HfO₂ (polar orthorhombic Pca2₁) doped with Gd on 12.5% of the cation sublattice and charge-balanced by vacancies on 3.12% of O sites, (001) film under -2% biaxial strain, one quasirandom Hf₂₈Gd₄O₆₂ supercell, lowest of the unconstrained polarization-reversal paths found, 32 f.u. reversed
functional: HSE06 on r²SCAN+rVV10 geometries
remark: not checked against measurements; the saddle is unconfirmed
switching barrier: 40.1 meV per formula unit

Hf₀.₅Zr₀.₅O₂ (polar orthorhombic Pca2₁) doped with Sr on 3.12% of the cation sublattice and charge-balanced by vacancies on 1.56% of O sites, (111)-oriented film at -1% epitaxial strain, biaxial, one Zr₁₆Hf₁₅SrO₆₃ special quasirandom structure, uniform switching through the Pbcm phase, oxygen ions passing through the cation planes
functional: r²SCAN+rVV10
remark: not checked against measurements
switching barrier: 141.2 meV per formula unit
energy of the reversed state relative to the start, with the dopants left in place: 0.2 meV per formula unit
spontaneous polarization (half the charge switched along c): 64.1 μC/cm²
spontaneous polarization (normal to the film): 37.7 μC/cm²

HfO₂ (polar orthorhombic Pca2₁) doped with Sc on 12.5% of the cation sublattice and charge-balanced by vacancies on 3.12% of O sites, (111) thin film, in-plane biaxial strain +2%, one Hf₂₈Sc₄O₆₂ quasirandom supercell, homogeneous ferroelectric switching along the polar/spacer layer-exchange path
functional: GGA-PBEsol
remark: not checked against measurements
switching barrier: 47.9 meV per formula unit
energy of the reversed state relative to the start, with the dopants left in place: 26.5 meV per formula unit
spontaneous polarization (half the charge switched along c): 42.3 μC/cm²

Mn-doped wurtzite ZnO with Mn on 33.3% of cation sites, zero stress, single Zn₃₂Mn₁₆O₄₈ SQS, lowest-energy unconstrained switching path found, 48 f.u. reversed
functional: r²SCAN+rVV10
remark: not checked against measurements; an electronic state is unsure; a structure has almost no gap, so the k-mesh may be too coarse; its saddle is one of uniform reversal
switching barrier: 71.7 meV per formula unit

wurtzite GaN co-doped with Be (25% of cation sites) and Zr (25% of cation sites), zero external stress, single Ga₂₄Be₁₂Zr₁₂N₄₈ SQS cell, concerted ferroelectric switching via layered hexagonal geometry
functional: GGA-PBEsol
remark: not checked against measurements
switching barrier: 201.7 meV per formula unit
energy of the reversed state relative to the start, with the dopants left in place: 16.7 meV per formula unit
spontaneous polarization (half the charge switched along c): 106.4 μC/cm²

polar orthorhombic HfO₂ (Pca2₁) with N on 3.12% of anion sites, charge-compensated by vacancies on 1.56% of O sites, Hf₃₂O₆₁N₂ supercell of a (111) film at -2% biaxial strain, uniform switching path through Pbcm with oxygen crossing the cation planes
functional: r²SCAN+rVV10
remark: not checked against measurements
switching barrier: 170.2 meV per formula unit
energy of the reversed state relative to the start, with the dopants left in place: 25.9 meV per formula unit
spontaneous polarization (half the charge switched along c): 66.5 μC/cm²
spontaneous polarization (normal to the film): 39.7 μC/cm²

polar orthorhombic ZrO₂ (Pca2₁) with N on 3.12% of anion sites, charge-compensated by vacancies on 1.56% of O sites, (111) film strained -2% biaxially, Zr₃₂O₆₁N₂ model cell, uniform switching in which each polar layer turns spacer and each spacer turns polar
functional: DFT-LDA
remark: not checked against measurements
switching barrier: 53.6 meV per formula unit
energy of the reversed state relative to the start, with the dopants left in place: 45.3 meV per formula unit
spontaneous polarization (half the charge switched along c): 56.0 μC/cm²

polar orthorhombic (Pca21) Hf0.5Zr0.5O2 with Ba on 6.25% of the cation sites and compensating vacancies on 3.12% of the O sites, (001) film at -2% biaxial strain, one quasi-random Hf15Zr15Ba2O62 cell, lowest unconstrained path found for polarization reversal in 32 formula units
functional: r²SCAN
remark: not checked against measurements; the path passes a structure below both polar states
switching barrier: 11.8 meV per formula unit

ZrO₂ (polar orthorhombic Pca2₁) doped with Lu on 6.25% of the cation sublattice and charge-balanced by vacancies on 1.56% of O sites, (001)-oriented film at +2% epitaxial strain, biaxial, one Zr₃₀Lu₂O₆₃ special quasirandom structure, uniform switching through the Pbcm phase, oxygen ions passing through the cation planes
functional: r²SCAN+rVV10
remark: not checked against measurements
switching barrier: 141.9 meV per formula unit
energy of the reversed state relative to the start, with the dopants left in place: 2.4 meV per formula unit
spontaneous polarization (half the charge switched along c): 68.9 μC/cm²

polar orthorhombic (Pca21) ZrO2 with Al on 3.12% of the cation sites and H on 1.56% of the anion sites, stress-free, one quasi-random Zr31AlO63H cell, lowest unconstrained path found for polarization reversal in 32 formula units
functional: HSE06 on r²SCAN+rVV10 geometries
remark: not checked against measurements
switching barrier: 30.8 meV per formula unit

cation-codoped polar orthorhombic HfO₂ containing Sr (6.25% of cation sites) and Ta (12.5% of cation sites), σ = 0, Hf₂₆Ta₄Sr₂O₆₄ SQS (one configuration), homogeneous P reversal through Pbcm, O anions traversing the metal planes
functional: r²SCAN+rVV10
remark: not checked against measurements
switching barrier: 149.8 meV per formula unit
energy of the reversed state relative to the start, with the dopants left in place: -0.3 meV per formula unit
spontaneous polarization (half the charge switched along c): 72.7 μC/cm²

Cd-doped wurtzite ZnS with Cd on 4.17% of cation sites, zero external stress, single Zn₄₆Cd₂S₄₈ SQS cell, concerted ferroelectric switching via layered hexagonal geometry
functional: r²SCAN+rVV10
remark: not checked against measurements
switching barrier: 342.1 meV per formula unit
energy of the reversed state relative to the start, with the dopants left in place: 0.0 meV per formula unit
spontaneous polarization (half the charge switched along c): 63.7 μC/cm²

cation-codoped polar orthorhombic ZrO₂ containing Ga (3.12% of cation sites) and V (3.12% of cation sites), unstressed, one Zr₃₀GaVO₆₄ SQS, uniform polarization inversion, polar → tetragonal → reversed polar
functional: HSE06 on r²SCAN+rVV10 geometries
remark: not checked against measurements
switching barrier: 16.6 meV per formula unit

cation-codoped polar orthorhombic Hf₀.₅Zr₀.₅O₂ containing Sc (9.38% of cation sites) and V (9.38% of cation sites), σ = 0, Hf₁₃Zr₁₃Sc₃V₃O₆₄ SQS (one configuration), homogeneous P reversal through Pbcm, O anions traversing the metal planes
functional: r²SCAN+rVV10
remark: not checked against measurements
switching barrier: 113.2 meV per formula unit
energy of the reversed state relative to the start, with the dopants left in place: 2.4 meV per formula unit
spontaneous polarization (half the charge switched along c): 76.7 μC/cm²

wurtzite GaN co-doped with Zn (25% of cation sites) and Sn (25% of cation sites), zero stress, single Ga₂₄Zn₁₂Sn₁₂N₄₈ SQS, lowest-energy unconstrained switching path found, 48 f.u. reversed
functional: HSE06 on r²SCAN+rVV10 geometries
remark: not checked against measurements
switching barrier: 94.7 meV per formula unit

wurtzite ZnO co-doped with Na (16.7% of cation sites) and Ga (16.7% of cation sites), zero stress, single Zn₃₂Na₈Ga₈O₄₈ SQS, lowest-energy unconstrained switching path found, 48 f.u. reversed
functional: r²SCAN+rVV10
remark: not checked against measurements
switching barrier: 46.2 meV per formula unit

wurtzite GaN co-doped with Sr (4.17% of cation sites) and Ti (4.17% of cation sites), zero stress, single Ga₄₄Sr₂Ti₂N₄₈ SQS, lowest-energy unconstrained switching path found, 48 f.u. reversed
functional: r²SCAN+rVV10
remark: not checked against measurements
switching barrier: 104.5 meV per formula unit

HfO₂ (polar orthorhombic Pca2₁) doped with Er on 6.25% of the cation sublattice and charge-balanced by vacancies on 1.56% of O sites, (111)-oriented film at 0% epitaxial strain, biaxial, one Hf₃₀Er₂O₆₃ special quasirandom structure, uniform switching through the Pbcm phase, oxygen ions passing through the cation planes
functional: r²SCAN
remark: not checked against measurements
switching barrier: 177.1 meV per formula unit
energy of the reversed state relative to the start, with the dopants left in place: 3.0 meV per formula unit
spontaneous polarization (half the charge switched along c): 68.4 μC/cm²

wurtzite Al₀.₇₅Sc₀.₂₅N:Zr with 6.25% cation-site substitution and 2.08% of cation sites vacant for charge compensation, uniform switching path through layered-hexagonal, (0001) film, ε_biax = -2%, one quasirandom Al₃₂Sc₁₂Zr₃N₄₈ cell
functional: HSE06 on r²SCAN+rVV10 geometries
remark: not checked against measurements
switching barrier: 317.0 meV per formula unit

wurtzite AlN co-doped with Ca (16.7% of cation sites) and Zr (16.7% of cation sites), (0001) film under +1% biaxial strain, one quasirandom Al₃₂Ca₈Zr₈N₄₈ supercell, lowest of the unconstrained polarization-reversal paths found, 48 f.u. reversed
functional: r²SCAN
remark: not checked against measurements
switching barrier: 40.2 meV per formula unit

wurtzite AlN co-doped with B (8.33% of cation sites) and La (8.33% of cation sites), zero external stress, single Al₄₀B₄La₄N₄₈ SQS cell, concerted ferroelectric switching via layered hexagonal geometry
functional: r²SCAN+rVV10
remark: not checked against measurements
switching barrier: 300.8 meV per formula unit
energy of the reversed state relative to the start, with the dopants left in place: -3.6 meV per formula unit
spontaneous polarization (half the charge switched along c): 128.9 μC/cm²

ZrO₂ (polar orthorhombic Pca2₁) doped with Ga on 6.25% of the cation sublattice and charge-balanced by vacancies on 1.56% of O sites, (001)-oriented film at -3% epitaxial strain, biaxial, one Zr₃₀Ga₂O₆₃ special quasirandom structure, uniform switching through the Pbcm phase, oxygen ions passing through the cation planes
functional: DFT-LDA
remark: not checked against measurements
switching barrier: 90.7 meV per formula unit
energy of the reversed state relative to the start, with the dopants left in place: 13.8 meV per formula unit
spontaneous polarization (half the charge switched along c): 72.4 μC/cm²

cation-codoped polar orthorhombic HfO₂ containing La (6.25% of cation sites) and Nb (6.25% of cation sites), (001) film under 0% biaxial strain, one quasirandom Hf₂₈La₂Nb₂O₆₄ supercell, lowest of the unconstrained polarization-reversal paths found, 32 f.u. reversed
functional: r²SCAN
remark: not checked against measurements
switching barrier: 42.1 meV per formula unit

wurtzite GaN co-doped with Ca (8.33% of cation sites) and Hf (8.33% of cation sites), uniform switching path through layered-hexagonal, (0001) film, ε_biax = 0%, one quasirandom Ga₄₀Ca₄Hf₄N₄₈ cell
functional: HSE06 on r²SCAN+rVV10 geometries
remark: not checked against measurements
switching barrier: 446.7 meV per formula unit